HSE06 run on YFe₂GeP in I4mm, no. 107, (100) slab, film 5.8 angstroms in thickness (remark: doubtful: it includes the strain energy of another functional's geometry) finished: surface energy = 0.92 J/m2
r2SCAN+SOC run on Mo₄GaGeC₂ in P6̄m2, no. 187, (112̄0) slab, film 4.6 angstroms in thickness (remark: doubtful: it includes the strain energy of another functional's geometry) finished: surface energy = 2.15 J/m2
r2SCAN+D3(BJ)+SOC run on CsAsH in C2/m, (010) surface, 11.3 Å film (remark: doubtful: it includes the strain energy of another functional's geometry) finished: surface energy = 0.42 J/m2
r2SCAN run on tolovkite (IrSbS), (001) slab, film 15.1 angstroms in thickness finished: surface energy = 1.25 J/m2
HSE06 run on SrCaSi4 in I-4m2, (100) surface, 10.8 Å film (remark: doubtful: it includes the strain energy of another functional's geometry) finished: surface energy = 0.80 J/m2
r2SCAN run on Zr2TaC2N in P3m1, (11-20) surface, 4.8 Å film finished: surface energy = 3.28 J/m2
BEEF-vdW run on Nb₃WMo₂ in Cm, no. 8, (010) slab, film 8.0 angstroms in thickness (remark: doubtful: it includes the strain energy of another functional's geometry) finished: surface energy = 3.21 J/m2
HSE06 run on Sc4HfAl2 in R-3m, (10-11) surface, 4.1 Å film (remark: doubtful: it includes the strain energy of another functional's geometry) finished: surface energy = 1.59 J/m2
r2SCAN run on Ca₂Cu₂Sn in C2/c, no. 15, (010) slab, film 11.2 angstroms in thickness finished: surface energy = 0.86 J/m2
BEEF-vdW run on ZrTi2GeO8 in Cmm2, (010) surface, 9.9 Å film (remark: doubtful: it includes the strain energy of another functional's geometry) finished: surface energy = 0.89 J/m2
PBEsol run on BaPd₂Al₅ in Immm, no. 71, (010) slab, film 14.6 angstroms in thickness finished: surface energy = 1.27 J/m2
HISS+SOC run on barium fluorotitanate in R3̄m, no. 166, (112̄0) slab, film 3.7 angstroms in thickness (remark: doubtful: it includes the strain energy of another functional's geometry) finished: surface energy = 0.25 J/m2
HSE12s run on ScAgZn2 in Fm-3m, (110) surface, 13.5 Å film (remark: doubtful: it includes the strain energy of another functional's geometry) finished: surface energy = 1.17 J/m2
HSE06 run on ZrNiSi₂ in Cmcm, no. 63, (001) slab, film 5.7 angstroms in thickness (remark: doubtful: it includes the strain energy of another functional's geometry) finished: surface energy = 1.73 J/m2
SOGGA run on LaPdNiGe₂ in P4/nmm, no. 129, (100) slab, film 8.4 angstroms in thickness finished: surface energy = 1.44 J/m2
r2SCAN run on MnAlB in C2/m, no. 12, (010) slab, film 7.3 angstroms in thickness finished: surface energy = 2.06 J/m2
SevenNet-l3i5 (machine-learned potential) run on Y5IrZn4 in P4/mmm, (110) surface, 9.9 Å film finished: surface energy = 0.70 J/m2
PBEsol run on Ta₂Co in I4/mcm, no. 140, (100) slab, film 9.1 angstroms in thickness finished: surface energy = 3.23 J/m2
r2SCAN-L run on ZrMoGe in Pnma, no. 62, (001) slab, film 16.6 angstroms in thickness (remark: doubtful: it includes the strain energy of another functional's geometry) finished: surface energy = 2.10 J/m2
PBEsol+SOC run on Pd₃Cu in P6₃/mmc, no. 194, (0001) slab, film 11.1 angstroms in thickness finished: surface energy = 1.61 J/m2
HSE06 run on CaSc₄Ga₅ in P4/mmm, no. 123, (101) slab, film 9.9 angstroms in thickness (remark: doubtful: it includes the strain energy of another functional's geometry) finished: surface energy = 1.30 J/m2
PET-OMat-S (machine-learned potential) run on PdTl₂ in I4/mcm, no. 140, (101) slab, film 10.9 angstroms in thickness finished: surface energy = 0.38 J/m2
HSE06 run on LiPdH in P4/mmm, (110) surface, 21.4 Å film (remark: doubtful: it includes the strain energy of another functional's geometry) finished: surface energy = 0.86 J/m2
MS-B86bl run on Au3Ag2In2 in P-1, (001) surface, 19.8 Å film (remark: doubtful: it includes the strain energy of another functional's geometry) finished: surface energy = 0.72 J/m2